Q: What does transition-state theory on rev-vdW-DF2//r2SCAN+rVV10 give for diethyl sulfide adsorbed on methylated a-SiO$_2$ slab modeling SiOCH, bearing 2.8 Si-CH$_3$ groups and 1.4 OH groups per nm² (supercell area of 1.45 nm²) (remark: not checked against measurements; one patch of a glass that a learned potential made; the slab may have a lower form)?
A: The molecular desorption activation energy from the local Arrhenius slope at 250 °C is 0.60 eV, the log10 of the rate constant for non-dissociative desorption in s⁻¹ at 150 °C is 9.4, the log10 of the rate constant for non-dissociative desorption in s⁻¹ at 250 °C is 10.7, the log10 of the rate constant for non-dissociative desorption in s⁻¹ at 350 °C is 11.6 and the log10 of the rate constant for non-dissociative desorption in s⁻¹ at 450 °C is 12.3.

Task: estimate the r²SCAN result for an In atom (bonded to 6 O; 3.79 Å from the defect) at interstitial H (charge +1; as a hydroxyl; nearest metals In at 2.4 Å, In at 2.6 Å, Ga at 2.9 Å, In at 3.0 Å and Ga at 3.1 Å) in amorphous-phase InGaZnO$_4$ (remark: not checked against measurements; a learned potential made the glass; without the cell's charged background, about 0.2 eV higher per unit of positive charge; with the core hole its sign may differ).
Answer: In 1s BE shift (initial state only) vs. mean In BE of the defect-free film 0.07 eV and In 1s binding energy shift without final-state effects, relative to the same atom in the absence of the defect 0.09 eV

Q: What does r2SCAN+rVV10 give for BuOH adsorbed on β-Si3N4(0001) with 6.0 F and 6.0 NH per nm² (molecularly adsorbed at 0.67 per nm²)?
A: The Bader net charge on the adsorbed molecule or its fragments is 0.03 e and the vacuum level shift upon adsorption is -0.31 eV.

Q: What does PBEsol ΔSCF on r2SCAN+rVV10 geometries give for a surface Mo atom (bonded to O and 10 Mo, and to N of the adsorbate; 1.2 Å below the adsorbate-free surface's top heavy atom; one of 2 alike) beside intact adsorbed N2O on Mo(110)-(2×1) with 0.5 ML of O in threefold hollow sites (surface coverage 0.89 nm⁻²) (remark: at best metastable, as a reacted form is lower)?
A: The binding energy of the Mo 3d5/2 photoemission line (zero at the Fermi level, calibrated using one measured line) is 228.00 eV and the Mo 3d5/2 BE shift from the substrate signal is 0.10 eV.